Compound & Space group & System & Functional & Remark & Result & experimental value \\
\hline
Cs$_2$ScHfO$_3$N & P2$_1$/m, No. 11 & - & r2SCAN+rVV10 & - & mean atomic volume 19.1 Å^3/atom & - \\
ordered NaAgGa$_{0.25}$Al$_{1.75}$O$_4$ & P3m1, No. 156 & - & HSE06 & - & mean atomic volume 10.3 Å^3/atom & - \\
Cu16InB15S32 & P-4 & - & r2SCAN & - & compression modulus 118 GPa & - \\
CaLu$_2$O$_4$ & Fd-3m, No. 227 & - & r2SCAN+U, scaled to measurement & - & Mn²⁺ luminescence energy from r2SCAN+U 2.69 eV & - \\
KTlBr$_4$ & I4mm, No. 107 & - & HSE06 & - & calculated min. direct gap 2.55 eV & - \\
HgZn2Si8P2 & P-3m1 & - & r2SCAN+rVV10 & - & magnetic moment 0.00 μB per atom & - \\
VTe$_3$ & Cmcm, No. 63 & (010) slab & r2SCAN & - & r2SCAN-calculated hydrogen adsorption energy ΔE_H 0.57 eV & - \\
RbLiO & Cmce, No. 64 & - & r2SCAN+rVV10 & - & formation energy -1.57 eV atom⁻¹ & - \\
SrNi2Ge2 & I4/mmm & - & PBEsol & - & mean atomic volume 17.3 Å^3/atom & - \\
Cu$_2$BeSiS$_4$ & I-42m, No. 121 & (102) slab & r2SCAN & - & γ$_{surf}$ 0.59 J m⁻² & - \\
Sc16Sb15Te & Im-3m & - & r2SCAN+rVV10 & - & magnetic moment 0.00 μB per atom & - \\
ordered IrSb$_{0.5}$P$_{1.5}$ & P2$_1$, No. 4 & - & r2SCAN+rVV10 & - & formation energy -0.64 eV atom⁻¹ & - \\
Th$_2$CAs & R-3m, No. 166 & - & RPA on RPBE's orbitals, for r2SCAN+rVV10's lowest face & - & E$_{surf}$ (RPA) 1.16 J m⁻² & - \\
CsSc4Se6 & P2/m & - & PBEsol & - & mass per unit volume 4.41 g/cm³; formation energy with respect to competing phases 21 meV atom⁻¹; DOS(E$_F$) 0.28 per eV per atom & - \\
SrAlSbO & P6$_3$mc, No. 186 & - & r2SCAN+rVV10, averaged at 300 K, over all directions & - & avg. m$_h$* 0.57 m₀ & - \\
MgIn$_2$SiAs$_4$ & I-42m, No. 121 & - & G0W0@r2SCAN (with r2SCAN's spin-orbit coupling added) & - & calculated minimum direct band gap (G0W0+SOC) 1.46 eV; smallest vertical gap minus band gap by single-shot GW including spin-orbit effects 0.00 eV & - \\
LiMg$_5$NiScO$_8$ & P4/mmm, No. 123 & face: (0 0 1) & r2SCAN+U, with faces that a learned potential relaxed and DFT didn't & - & formation energy of a 5 nm nanoparticle from MLIP-relaxed slabs (no DFT relaxation) -2.762 eV atom⁻¹ & - \\
Na$_2$Ti$_3$Te$_2$ & I4/mmm, No. 139 & - & r2SCAN+rVV10 & - & formation energy -0.53 eV atom⁻¹ & - \\
Ba$_3$Mo$_2$O$_9$ & P6$_3$/mmc, No. 194 & - & r2SCAN+U & - & formation energy -2.65 eV atom⁻¹ & - \\
SnGeSi2 & I-42d & - & r2SCAN & - & mass per unit volume 4.26 g/cm³; formation energy with respect to competing phases 99 meV atom⁻¹; cohesive energy of the solid 4.02 eV atom⁻¹ & - \\
Ba$_2$AgInO$_4$ & P4/mmm, No. 123 & - & r2SCAN & - & mass per unit volume 6.26 g/cm³; cohesive energy of the solid 4.63 eV atom⁻¹ & - \\
LuCoSi & P4/nmm, No. 129 & - & r2SCAN & - & max. atomic moment 0.49 μB; μ_0M_s 0.00 T; magnitude of the spin polarisation P at the Fermi energy 0.00 %; E(lowest non-FM order) − E(FM) -6 meV per magnetic atom & - \\
Ba$_3$Mg$_2$Sn$_3$ & Cmcm, No. 63 & (010) slab, terminated at a different atomic plane & r2SCAN & - & γ$_{surf}$ 0.31 J m⁻² & - \\
Ti$_2$ZnN & Cmcm, No. 63 & - & r2SCAN & - & formation energy -1.18 eV atom⁻¹ & - \\
Er$_4$RuOs & C2/c, No. 15 & neutral osmium vacancy & r2SCAN & 4f moments left out & change in net magnetic moment per vacancy 0.00 μB & - \\
Ni12Ge4BTe7 & R3m & (0001) surface, no spin & r2SCAN & - & γ$_{surf}$ 0.06 J m⁻² & - \\
Li$_6$O$_2$Te & Pnma, No. 62 & (011) slab & r2SCAN & - & γ$_{surf}$ 0.62 J m⁻² & - \\
CdNiTi$_2$O$_7$ & Cmcm, No. 63 & - & r2SCAN & - & shear modulus G 110 GPa; elastic modulus 283 GPa & - \\
Ti$_2$GaAl$_4$Ge & Cmmm, No. 65 & (011) slab, slab: large & the study of adsorption in BEEF-vdW (on RPBE's structures) & - & Bayesian error estimate σ for the adsorption energy of hydrogen (BEEF-vdW) 0.07 eV; Bayesian error estimate σ for the adsorption energy of nitrogen (BEEF-vdW) 0.37 eV; BEEF-vdW ensemble uncertainty in the adsorption energy difference between H and N 0.33 eV & - \\
La$_3$Dy$_3$Cu$_2$Si$_2$S$_{14}$ & P3, No. 143 & - & HSE06 & 4f levels left out & calculated min. direct gap 2.84 eV; bandgap calculated with spin–orbit coupling (SOC) 2.64 eV & - \\
KMnO4 & Pnma & - & r2SCAN+rVV10 & - & mass per unit volume 2.92 g/cm³; cohesive energy of the solid 4.22 eV atom⁻¹ & density = 2.7 g/cm³ (given as specific gravity), cohesive energy = 2203.8 kJ/mol (enthalpy of atomisation at 298.15 K) \\
CoMn$_3$MoN$_5$ & Pnma, No. 62 & - & r2SCAN & - & mass per unit volume 7.01 g/cm³; formation energy with respect to competing phases 23 meV atom⁻¹; cohesive energy of the solid 4.87 eV atom⁻¹; DOS(E$_F$) 0.28 per eV per atom & - \\